DFT results

Mg$_{2}$ZnO$_{3}$ in Fddd / HSE06 / calculated band gap 5.0 eV